Crystal; Space group; System; Functional; Remark; Net moment [μB per atom]
monoclinic OsHBr₆; C2/m, no. 12; P = 8 GPa; DFT (LDA); -; 0.0
orthorhombic Al₄Re₃MnY₂C₂; Fmmm, no. 69; -; PBEsol+SOC; -; 0.1
orthorhombic OsMn₂Si; Pmmm, no. 47; under biaxial strain of -1.2% in the (100) plane; DFT-PBEsol; doubtful; 0.5
tetragonal Ni₂CoSc₃; P4/mmm, no. 123; -; hybrid DFT (HSE06); -; 0.3
monoclinic VCa₅O₆; C2/m, no. 12; uniaxially strained by -2% along [010]; MVS; not the ground state; 0.2
cubic Pt₇Mn; Fm3̄m, no. 225; -; DFT (r2SCAN); "not the ground state; doubtful: two programs disagree under PBEsol"; 0.8
MnCoSe2; P-4m2; -; SCAN+rVV10; -; 1.8
cubic CdAu₂Ce; Fm3̄m, no. 225; -; DFT (r2SCAN); -; 0.3
trigonal Mn₃Mg₃Se₄Te₂; P3m1, no. 156; under biaxial strain of +1% in the (0001) plane; hybrid DFT (HSE06); not the ground state; 1.2
RhNi2Ag3; P4/mmm; on the lattice of RhNi2Zn3; DFT-PBEsol; -; 0.2
Ba2Co2Zn; R-3m; -; HSEsol; -; 0.8
tetragonal SnMnN₂; I4̄2d, no. 122; in the ZnSnN₂ lattice; DFT (LDA); -; 1.2
orthorhombic Cu₃BaO₄; Cmmm, no. 65; -; sX-LDA; doubtful; 0.1
CoRuAu2; I-4m2; -; DFT (r2SCAN); -; 1.1
monoclinic Pb₃V₂NbMg₆; C2/m, no. 12; -; r2SCAN+SOC; -; 0.3
tetragonal Cu₅Co; P4/mmm, no. 123; +2.25% axial strain along [001] at fixed cross-section; DFT (r2SCAN); -; 0.3
HgRhF6; R-3; -; mBEEF; -; 0.1
hexagonal Ti₂Ta₃N₅; P6̄m2, no. 187; -; OFR2; -; 0.2
tetragonal ZnMnTe₂; P4̄m2, no. 115; -; LDA+U; -; 0.0
cubic NiCo₃; Pm3̄m, no. 221; -; HISS; doubtful: the cell isn't fully relaxed; 1.7
rhombohedral SmKSe₂; R3̄m, no. 166; P = 0.5 GPa; DFT-PBEsol; -; 1.2
CrGaNbVO8; Cm; -; hybrid DFT (HSE06); -; 0.2
GdPd2In; Fm-3m; +2% biaxial strain in the (001) plane; PBEsol+U+SOC; -; 1.8
rhombohedral TaCoO₃; R3̄, no. 148; -; SCAN+rVV10; -; 0.4